Crystal, Space group, Functional, Remark, Result
Mg-Au-Ga compound Mg5Au4Ga4, I4/m, r2SCAN meta-GGA, -, states at the Fermi level per eV per atom of its element (Au 5d) 0.065; states at the Fermi level per eV per atom of its element (Ga 4s) 0.11; states at the Fermi level per eV per atom of its element (Ga 4p) 0.38
RbCN5O3, P21/c, r2SCAN meta-GGA, -, field gradient Vzz (Rb) 2.24 ×10²¹ V/m²; field gradient's asymmetry (Rb) 0.98; quadrupole coupling size (Rb) 7.23 MHz; highest NQR line (Rb) 4.16 MHz; field gradient Vzz (C) 1.43 ×10²¹ V/m²; field gradient's asymmetry (C) 0.34
C7H10O4S2, Cc, r2SCAN+rVV10, -, distance to the next valence band 0.00 eV
Sr4BiTe2Br, I4/mmm, r2SCAN+rVV10, -, field gradient Vzz (Br) 0.70 ×10²¹ V/m²; field gradient's asymmetry (Br) 0.00; quadrupole coupling size (Br) 5.19 MHz; highest NQR line (Br) 2.60 MHz
Ta3SeBr4Cl3, P3m1, r2SCAN+rVV10, -, field gradient Vzz (Cl) -6.14 ×10²¹ V/m²; field gradient's asymmetry (Cl) 0.30; quadrupole coupling size (Cl) 12.1 MHz; highest NQR line (Cl) 6.16 MHz
Tl2UPuBr8, P2/m, r2SCAN+U, -, site moments (U) 2.73 μB; site moments (Pu) 4.82 μB
Sc-Zr-Cu compound Sc3ZrCu8, P3m1, r2SCAN meta-GGA, -, plasma frequency 3.38 eV; rms Fermi velocity 2.97 ×10⁵ m/s; resistivity times mean free path 13.6 ×10⁻¹⁶ Ω m²; lowest plasma frequency 2.99 eV; highest plasma frequency 3.56 eV; resistivity times mean free path along best axis 12.2 ×10⁻¹⁶ Ω m²
TmSI, Pmmn, HSE06 hybrid DFT, 4f levels left out, theoretical band gap 3.5 eV